Computed values

At the DFT (LDA) level, the (001) surface of MgAgF4 (P21/c) (13.5 Å film) (remark: doubtful: it includes the strain energy of another functional's geometry) shows an E_surf of 0.71 J/m^2. At the DFT-PBEsol level, monoclinic Mg2YGa4 (001) (C2/c) (11.5 Å film) shows an E_surf of 1.01 J/m^2.